First-principles data

monoclinic HfO2 (P21/c), N on O's site next to Y on Hf's site, charge +3, spin 1/2, on the O site with 3 Hf at a mean 2.08 Å, about C1 symmetry, nucleus: Hf with 7 O at 2.02 to 2.26 Å and 1 N at 2.58 Å, 2.58 Å from the atom with the most spin | HSE06 (remark: the isotropic part lacks core polarization) | isotropic hyperfine coupling constant of ¹⁷⁷Hf: 15.9 MHz | axial part (A∥ − A_iso)/2 of the ¹⁷⁷Hf hyperfine tensor: 1.10 MHz